First-principles data

Formula & System & Theory & Remark & ΔE$_{el}$ for the reaction [eV] & Δ$_{r}$G at 200 °C, p$_{i}$ = 1 bar for every gas [eV] & Δ$_{r}$G at 300 °C, p$_{i}$ = 1 bar for every gas [eV] & Δ$_{r}$G at 400 °C, p$_{i}$ = 1 bar for every gas [eV] \\
\hline
reaction Ru(acac)2(CO)2(g) + 3/2 CH3OH(g) → Ru(s) + Hacac(g) + 3 CH3CHO(g) + 5/2 CO(g) & Hacac: acetylacetone (enol), acac: acetylacetonate & rev-vdW-DF2 & this method missed its lab check, putting depositions too far uphill & 3.65 & 0.07 & -0.59 & -1.24 \\
the reaction MoO2(acac)2(g) → Mo(s) + 2 C2H2(g) + 6 CO(g) + 5 H2(g) & acac: acetylacetonate & r2SCAN+rVV10//rev-vdW-DF2 & this method missed its lab check, putting depositions too far uphill & 16.47 & 6.51 & 4.78 & 3.04 \\
reaction Rh(acac)3(g) + 1/2 (CH3)3CNH2(g) → Rh(s) + 3 Hacac(g) + 1/2 CH3CCH(g) + 1/2 HCN(g) & Hacac: acetylacetone (enol), acac: acetylacetonate & optB88-vdW//rev-vdW-DF2 & this method missed its lab check, putting depositions too far uphill & 2.18 & -0.29 & -0.74 & -1.19 \\
reaction Ir(acac)(CO)2(g) → Ir(s) + C2H4(g) + 1/2 C2H2(g) + 4 CO(g) + H2(g) & acac: acetylacetonate & rev-vdW-DF2 & this method missed its lab check, putting depositions too far uphill & 5.88 & 1.38 & 0.57 & -0.24 \\
reaction MoO2Br2(g) + 5/3 Si3H8(g) → MoSi2(s) + SiBr2(g) + 2 SiO(g) + 20/3 H2(g) & - & RPBE//rev-vdW-DF2 & this method missed its lab check, putting depositions too far uphill & 1.72 & -2.36 & -3.13 & -3.91 \\
reaction CoCp(CO)2(g) + 2 SiH2I2(g) → CoSi2(s) + 5/2 C2H2(g) + 2 CO(g) + 4 HI(g) & - & optB88-vdW//rev-vdW-DF2 & this method missed its lab check, putting depositions too far uphill & 8.04 & 3.85 & 3.08 & 2.31 \\